First-principles data

Q: What does r²SCAN give for RhIn2 in #123 (lattice fixed to that of CoIn2)?
A: The lowest optical-branch frequency at the BZ center (negative for an imaginary mode) is 101.8 cm⁻¹.

Task: estimate the PBEsol result for NaRb2N in #5.
Answer: lowest optical-branch frequency at the BZ center (negative for an imaginary mode) 57.93 cm⁻¹

Q: What does r²SCAN give for Zr2CrAu in #225 (lattice fixed to that of Zr2MoAu)?
A: The lowest optical-branch frequency at the BZ center (negative for an imaginary mode) is 77.65 cm⁻¹.

Task: estimate the PBEsol result for Li3PO4 in #121.
Answer: lowest optical-branch frequency at the BZ center (negative for an imaginary mode) 240.2 cm⁻¹

Task: estimate the SevenNet-l3i5 (machine-learned potential) result for Cu2MgGeS2Te2 in #42 (lattice fixed to that of Cu2CdGeS2Te2).
Answer: lowest optical-branch frequency at the BZ center (negative for an imaginary mode) 43.44 cm⁻¹

Q: What does PET-OMAD-S (machine-learned potential) give for Ti3Rh in Pm-3n?
A: The lowest optical-branch frequency at the BZ center (negative for an imaginary mode) is 149.3 cm⁻¹.

Task: estimate the PET-OMat-S (machine-learned potential) result for Ga3Al2AsBi4 in Imm2 (on the lattice of Ga3Al2AsSb4).
Answer: lowest optical-branch frequency at the BZ center (negative for an imaginary mode) 21.58 cm⁻¹

Q: What does PET-OMat-S (machine-learned potential) give for Ti2NbZn in #139?
A: The lowest optical-branch frequency at the BZ center (negative for an imaginary mode) is 165.2 cm⁻¹.